Simulation summary

[r2SCAN] CaYZn2 (Fm-3m): unscreened plasma energy of free electrons = 4.97 eV, lowest plasmon = 12.32 eV, sunlight absorbed by an opaque piece = 41 %, daylight through a 10 nm film = 32 %, mean interband ε2 from 800 to 2500 nm = 20
[r2SCAN] Tl₂CaIrO₆ (P2₁/c): mean Bader basin volume (Tl) = 17.7 Å³, mean Bader basin volume (Ca) = 11.3 Å³, mean Bader basin volume (Ir) = 11.1 Å³, mean Bader basin volume (O) = 12.3 Å³
[r2SCAN] Hf3NbZn8 (P3m1): volume = 15.8 Å³/atom
[r2SCAN+U] La4FeO8 (Cmmm): mean electron mass = 35.00 m_e
[r2SCAN] MgZrCoRh (F-43m): mean Bader charge (Mg) = 1.57 e, mean Bader charge (Zr) = 1.49 e, mean Bader charge (Co) = -1.04 e, mean Bader charge (Rh) = -2.02 e
[r2SCAN] WMnB (Pnma): sizes of spin moments (with spin-orbit coupling, Mn) = 1.91 μB, net spin moment (with spin-orbit coupling) = 1.90 μB per formula unit
[r2SCAN] Mg₄Pd₇Au (P1̄): resistivity times mean free path along worst axis = 16.2 ×10⁻¹⁶ Ω m²
[r2SCAN+rVV10] Fr₂TlInBr₆ (Fm3̄m): volume = 38.3 Å³/atom